First-principles data

MACE-MPA-0 (machine-learned potential) predicts that RbCdScN2 [P-4m2] has a ΔEf of -0.36 eV per atom.